Zr2NiSi (P21/m)
functional: DFT-r2SCAN
average nearest-neighbor distance at the 2-coordinate Si site: 2.362 angstrom

SrMgPd2 (R-3m)
functional: DFT-HSE06
C13: 23.58 GPa
C33: 65.94 GPa
C44: 18.13 GPa
Poisson's ratio (Voigt–Reuss–Hill average): 0.283
polycrystalline longitudinal sound velocity: 3.629 km s⁻¹
shear sound speed (polycrystalline): 1.998 km s⁻¹

Ga2AlBN4 (P-42m)
functional: SCAN+rVV10
hole effective mass (harmonic mean over directions): 0.596 mₑ

TiMoPtAl3 (Amm2)
functional: DFT (LDA)
remark: doubtful: it includes the strain energy of another functional's geometry
heat of formation: -0.59 eV atom⁻¹

NaIO3 (R3m)
functional: r2SCAN+D4
ε(0): 7.2

BeZnCdTe3 (Cc)
functional: DFT-PBEsol
heat of formation: -0.36 eV atom⁻¹

Au2ZnSiTe4 (I-4)
functional: DFT-PBEsol
heat of formation: -0.08 eV atom⁻¹

SrAg4Sb2 (R-3m), uniaxial strain ∥ [11-20]: +3%
functional: DFT-r2SCAN
DOS near EF (about ±0.2 eV): 0.112 states/eV per atom
E_strain: 3.051 meV per atom
σ_uniaxial (tensile > 0): 1.698 GPa

Cu3RhAl4 (Im-3m)
functional: DFT-HSE06
volume per atom: 13.2 Å3/atom

HfNi5 (Cmmm), under biaxial strain of -1.5% in the (100) plane
functional: DFT-r2SCAN
largest Hf–ligand distance in the first coordination shell: 2.593 angstrom
strain perpendicular to the (100) plane: 1.782 %

CaGe2O5 (P-1), +2% biaxial strain in the (100) plane, other dimensions held
functional: DFT-HSE06
computed band gap: 4.15 eV

TlHF2 (R-3m)
functional: vdW-DF3-opt2
C44: 0.04 GPa

mazorite (Ba3P2O8)
functional: r2SCAN+D3(BJ)-ATM
ε(0): 13.2

Na2CdSiSe4 (I-4)
functional: DFT-PBEsol
volume per atom: 27.3 Å3/atom

Sr2LuFeO6 (Fm-3m)
functional: DFT-HSE06
remark: not the ground state
maximum local spin moment: 2.740 Bohr magnetons

YAlWO6 (P312)
functional: DFT-PBEsol
computed band gap: 3.05 eV

Na3LuI6 (R3)
functional: DFT-r2SCAN
volume per atom: 38.4 Å3/atom

Li3MoS3F3 (R3)
functional: BEEF-vdW
CBM effective mass: 0.98 mₑ

TiCu3 (Fm-3m)
functional: DFT-r2SCAN
DOS near EF (about ±0.2 eV): 0.700 states/eV per atom
mean carrier speed at the Fermi energy: 3.492 10⁵ m/s

Mg2Sc2MoWO8 (C2/m), uniaxial strain ∥ [010]: +0.75%
functional: DFT-HSE06
remark: not the ground state
wavenumber of the lowest-lying optical phonon at the Brillouin zone centre (negative if imaginary): -214.1 cm^-1

HfNb4 (R-3m)
functional: DFT-PBEsol
compression modulus: 163 GPa

Sn3Se4Te2 (C2/m)
functional: rVV10
DOS near EF (about ±0.4 eV): 0.416 states/eV per atom
Voigt–Reuss–Hill shear modulus: 9.88 GPa
VRH Young's modulus: 26.30 GPa
ω_max(Γ) of the simulation cell: 192.7 cm^-1
Poisson's ratio (Voigt–Reuss–Hill average): 0.331

P2Se3 (P-3m1), same cell size and shape as As2Se3
functional: HSE03
computed band gap: 0.31 eV

TiMoSi2C4 (P3m1)
functional: optB88-vdW
DOS near EF (about ±0.2 eV): 0.268 states/eV per atom